Task: estimate the CHGNet 0.3.0 (machine-learned potential) result for Ba2ZrSnO6 in Fm-3m.
Answer: incompressibility 127 GPa

Task: estimate the r2SCAN+SOC result for the (11-20) facet of Mg4 Pt1 Si2 in #166 (film 4.4 angstroms in thickness).
Answer: DOS within ~0.2 eV of EF 0.415 states/eV per atom